First-principles data

We ran DFT-LDA on C4H10S [P1, triclinic] and found that its electron effective mass m* is 1.03 m₀.
When SbOBr [P4/nmm, tetragonal] ((001) plane strained biaxially by +4.5%) is calculated with rev-vdW-DF2, the electron effective mass m* is 0.39 m₀.
We ran GFN1-xTB (tight binding) on ZrS3 [P21/m, monoclinic] (strained +2.25% in shear between [001] and [010]) (remark: doubtful: it relaxed to a cell whose proportions differ from the given one's by over 8%) and found that its electron effective mass m* is 0.88 m₀.
We ran HSE on HfS2 [Pca21, orthorhombic] and found that its electron effective mass m* is 0.79 m₀.
We ran BLYP+D3(BJ) on GaB4As3PSb [P1, triclinic] (under 6 GPa pressure) (remark: doubtful) and found that its electron effective mass m* is 0.31 m₀.
When Bi6Se4S2Te3 [P-1, triclinic] is calculated with r²SCAN+D3(BJ), the electron effective mass m* is 0.17 m₀.
When AgC2N3 [Pnma, orthorhombic] is calculated with r²SCAN (remark: doubtful), the electron effective mass m* is 0.72 m₀.
We ran GGA-PBEsol on CuAgAl2Te4 [Aem2, orthorhombic] (remark: doubtful: the gap is so narrow that the bands may be inverted) and found that its electron effective mass m* is 0.09 m₀.
We ran GLLB-SC on ordered Sn0.25Ge0.75Se0.75Te0.25 [Pm, monoclinic] (strained +1.12% in shear between [010] and [100]) and found that its electron effective mass m* is 0.44 m₀.
When fcc Kr [Fm-3m, cubic] is calculated with DFT-LDA, the electron effective mass m* is 0.46 m₀. Experimentally, it has an electron mass of 0.5 m_e (solid, from Wannier series of methyl iodide impurity, impurity absorption spectra).
When ScVCr2O6 [R3, rhombohedral] is calculated with r²SCAN (remark: not the ground state; doubtful), the electron effective mass m* is 8.71 m₀.
When RbMgBiCl6 [P312] is calculated with DFT-LDA, the electron effective mass m* is 1.10 m₀.